Calculated properties

A (100)-oriented surface of monoclinic Cu2HfO3 in Cm, #8 was studied in r2SCAN meta-GGA, where its γ_surf equals 0.84 J/m2. Within r2SCAN meta-GGA, a (0001)-oriented surface of hexagonal NbPd3 in P6_3/mmc, #194 is found to have a γ_surf of 1.78 J/m2. Within HSE06 (on a learned potential's structures, which DFT didn't relax again where its forces were small, with any size correction from that potential's own relaxations, and in HSE06's lattice), rhombohedral Ba3NdInO6 in R-3c, #167 (ion: H, by: interstitial, directions: 1) is found to have a hydrogen interstitial migration energy along the most favorable pathway (HSE06) of 0.36 eV. A (101)-oriented surface of tetragonal Tl2Ba3O6 in I4/mmm, #139 was studied in r2SCAN meta-GGA, where its γ_surf equals 0.58 J/m2. Within r²SCAN, against HSE06's band edges, P on S's site in Y3CuSiS7 in P63 is found to have a donor CTL below the CB minimum of 2.28 eV, an EA − EV of 0.82 eV and a depth of the defect's deepest level from the nearer band edge of 0.82 eV. Within r2SCAN meta-GGA, hexagonal NaZr4(CN2)2N4 in P-6m2, #187 is found to have a total magnetic moment per atom of 0.00 μB per atom. Ti3Au3C2 in R-3m was studied in r2SCAN meta-GGA, where its formation enthalpy equals -0.68 eV/atom. rhombohedral Ni3Al2Si3 in R-3m, #166 was studied in r2SCAN meta-GGA, where its shear modulus equals 103 GPa and its Young's modulus (Y) equals 256 GPa.